Calculated properties

formula; space group; theory; result
AgLa3O5; Pm, monoclinic; DFT (r2SCAN); total magnetic moment per atom 0.00 μB/atom
NaTaTe2; P63/mmc, hexagonal; r2SCAN+rVV10; total magnetic moment per atom 0.00 μB/atom
AgCuAl2Te4; I-42m, tetragonal; HSE06+D3; calculated electronic band gap 1.65 eV
Ba2Cu2O3; C2/m, monoclinic; DFT (r2SCAN); total magnetic moment per atom 0.00 μB/atom